According to PBEsol, FePt2Ni (P4/mmm) (+2.25% shear strain between [110] and [001]) has a density of states within about 0.2 eV of the Fermi level of 0.886 states/eV per atom, a mean Fermi velocity of 3.255 10⁵ m/s, a spin polarisation near the Fermi level of -54.08 %, a largest spin moment on one atom of 3.167 μB, an energy relative to the unstrained cell of 2.792 meV/atom and a shear stress of 2.977 GPa.

According to PBEsol, Y2OsPt3Si4 (#115) has a density of states within about 0.2 eV of the Fermi level of 0.322 states/eV per atom, a shear modulus (Hill average) of 76.61 GPa, a Young's modulus (Hill average) of 201.5 GPa, an elastic constant C11 of 282.5 GPa, an elastic constant C12 of 124.8 GPa and an elastic constant C13 of 138.2 GPa.

According to r2SCAN, Co2Pt2PdNi (#99) (+1.5% biaxial strain in the (001) plane) has a density of states within about 0.2 eV of the Fermi level of 0.945 states/eV per atom, a spin polarisation near the Fermi level of -70.97 % and a largest spin moment on one atom of 2.230 μB.

At the MS-PBEl level, Zr6IrSb2 (P-62m) (+1.2% biaxial strain in the (0001) plane) shows a density of states within about 0.2 eV of the Fermi level of 0.687 states/eV per atom.

According to r2SCAN, WPt5 (#38) has a density of states within about 0.2 eV of the Fermi level of 0.866 states/eV per atom.

At the PBEsol level, Ir2Co7Ni (#156) (at 20 GPa) shows a density of states within about 0.2 eV of the Fermi level of 1.067 states/eV per atom, a spin polarisation near the Fermi level of -9.11 % and a largest spin moment on one atom of 1.601 μB.

At the PBEsol level, IrMn3Ag2 (#6) (-1% biaxial strain in the (001) plane) shows a density of states within about 0.2 eV of the Fermi level of 0.703 states/eV per atom, a spin polarisation near the Fermi level of -7.23 %, a largest spin moment on one atom of 3.634 μB, an energy relative to the unstrained cell of 1.508 meV/atom and a mean in-plane stress, positive in tension of -1.654 GPa.

According to OFR2, L12 Pt3In has a density of states within about 0.2 eV of the Fermi level of 0.742 states/eV per atom and a mean Fermi velocity of 4.038 10⁵ m/s.

At the PBEsol level, Co5Ru4 (#139) shows a density of states within about 0.2 eV of the Fermi level of 1.243 states/eV per atom, a spin polarisation near the Fermi level of -6.35 % and a largest spin moment on one atom of 0.352 μB.

At the LDA+SOC level, Sc2TiGe (#63) (on the lattice of TiNb2Ge) shows a density of states within about 0.2 eV of the Fermi level of 1.512 states/eV per atom, a largest spin moment on one atom of 0.728 μB and a largest orbital moment on one atom, in size of 0.009 μB.

At the SCAN level, Eu2AuGe (#225) shows a density of states within about 0.2 eV of the Fermi level of 2.385 states/eV per atom, a mean Fermi velocity of 1.034 10⁵ m/s, a spin polarisation near the Fermi level of 89.82 % and a largest spin moment on one atom of 6.546 μB.

At the r2SCAN level, IrTa2Ge2 (#12) shows a density of states within about 0.2 eV of the Fermi level of 0.358 states/eV per atom.

At the GAM level, WNb4 (#12) (on the lattice of WMo4) shows a density of states within about 0.2 eV of the Fermi level of 1.038 states/eV per atom.

At the PBEsol level, Hf4NbGa3 (#139) shows a density of states within about 0.2 eV of the Fermi level of 0.340 states/eV per atom.

At the HLE17 level, CrPt6P (P4/mmm) shows a density of states within about 0.2 eV of the Fermi level of 0.894 states/eV per atom, a spin polarisation near the Fermi level of 23.09 % and a largest spin moment on one atom of 3.865 μB.

At the WC level, ZnMnGe (#129) (remark: not the ground state) shows a density of states within about 0.2 eV of the Fermi level of 0.559 states/eV per atom, a spin polarisation near the Fermi level of -22.46 % and a largest spin moment on one atom of 2.106 μB.